Q: What does r2SCAN give for the (101) surface of DyCoSi (Pnma)?
A: The surface formation energy is 1.22 J m⁻².

Task: estimate the r2SCAN result for a (101̄1)-oriented surface of pentavanadium octasulfide (V₅S₈) (#194).
Answer: surface formation energy 0.82 J m⁻²

Task: estimate the r2SCAN result for a (011)-oriented surface of Al1 Ca2 Li1 Si2 (#26).
Answer: surface formation energy 0.86 J m⁻²

Task: estimate the r2SCAN result for a (101̄7)-oriented surface of In1 Na1 S2 (#166).
Answer: surface formation energy 0.43 J m⁻²

Q: What does r2SCAN+rVV10 give for a (100)-oriented surface of Al2 Cd1 P4 Si1 (#7) (remark: may be polar)?
A: The surface formation energy is 1.03 J m⁻².

Q: What does r2SCAN+rVV10 give for a (210)-oriented surface of Al7 As3 P2 S3 (#26) (remark: perhaps lowered by a distortion)?
A: The surface formation energy is 0.81 J m⁻².

Task: estimate the r2SCAN+rVV10 result for the (403) surface of InBF4 (Pnma).
Answer: surface formation energy 0.20 J m⁻²

Task: estimate the r2SCAN result for a (001)-oriented surface of Ag24 Au1 Ca7 F48 (#35).
Answer: surface formation energy 0.48 J m⁻²

Task: estimate the r2SCAN result for the (001) surface of Fe2GaB2 (I41/amd).
Answer: surface formation energy 1.65 J m⁻²

Task: estimate the r2SCAN result for a (101)-oriented surface of Ba5 O9 Sn2 (#5).
Answer: surface formation energy 0.61 J m⁻²

Q: What does r2SCAN+rVV10 give for the (121) surface of Na2ZrSnS4 (P2/c)?
A: The surface formation energy is 0.44 J m⁻².

Task: estimate the r2SCAN result for the (100) surface of Sr20O8(AsO3)5(AsO4)3 (P1) (remark: may be polar).
Answer: surface formation energy 0.81 J m⁻²

Task: estimate the r2SCAN result for a (110)-oriented surface of Ag1 Ga1 Se4 Zn2 (#121).
Answer: surface formation energy 0.38 J m⁻²

Q: What does r2SCAN give for the (100) surface of TlAgMgCdSe4 (P-42c)?
A: The surface formation energy is 0.43 J m⁻².

Q: What does r2SCAN give for a (110)-oriented surface of As1 Mo3 (#223)?
A: The surface formation energy is 1.76 J m⁻².

Task: estimate the r2SCAN result for a (102)-oriented surface of Ag1 H3 Hf1 Zr1 (#129).
Answer: surface formation energy 1.52 J m⁻²

Q: What does r2SCAN+rVV10 give for the (111) surface of CsTaSb2 (I-42d) (remark: may be polar)?
A: The surface formation energy is 0.52 J m⁻².

Task: estimate the r2SCAN result for a (331)-oriented surface of Au1 Cu1 Sc2 (#225).
Answer: surface formation energy 1.39 J m⁻²

Q: What does r2SCAN give for the (100) surface of YRhGeO5 (Pbam)?
A: The surface formation energy is 1.69 J m⁻².

Task: estimate the r2SCAN result for a (0001)-oriented surface of Al4 C13 S7 Zr16 (#156).
Answer: surface formation energy 0.04 J m⁻²

Q: What does r2SCAN give for a (001)-oriented surface of layered perovskite BaLa₂In₂O₇?
A: The surface formation energy is 0.97 J m⁻².

Task: estimate the r2SCAN+rVV10 result for the (101) surface of B2SO6 (I-42m).
Answer: surface formation energy 0.11 J m⁻²

Task: estimate the r2SCAN result for a (100)-oriented surface of Al2 Fe4 Ti1 W1 (#141) (treated as non-magnetic).
Answer: surface formation energy 3.62 J m⁻²

Q: What does r2SCAN give for a (111̄)-oriented surface of Cu1 Pr1 S2 (#14)?
A: The surface formation energy is 0.51 J m⁻².

Q: What does r2SCAN give for a (0001)-oriented surface of Co1 Mg3 (#185)?
A: The surface formation energy is 0.94 J m⁻².

Task: estimate the r2SCAN result for the (100) surface of orthorhombic CaVO3 (Pnma).
Answer: surface formation energy 1.26 J m⁻²

Task: estimate the r2SCAN result for a (1̄14)-oriented surface of Fe2 Ni11 O14 (#2).
Answer: surface formation energy 1.06 J m⁻²

Q: What does r2SCAN+U+rVV10 give for a (001)-oriented surface of titanium oxysulfate (TiO(SO₄)) (#85)?
A: The surface formation energy is 0.60 J m⁻².

Task: estimate the r2SCAN+rVV10 result for a (110)-oriented surface of Cl3 Dy2 N1 (#60).
Answer: surface formation energy 0.47 J m⁻²

Q: What does r2SCAN give for the (001) surface of Zr2GaSi3 (Pmma)?
A: The surface formation energy is 1.66 J m⁻².

Task: estimate the LDA result for the (131) surface of TiNb3Re2B4 (Amm2).
Answer: surface formation energy 3.69 J m⁻²

Task: estimate the r2SCAN result for the (100) surface of TiNi2Cu (I4/mmm) (no spin).
Answer: surface formation energy 2.55 J m⁻²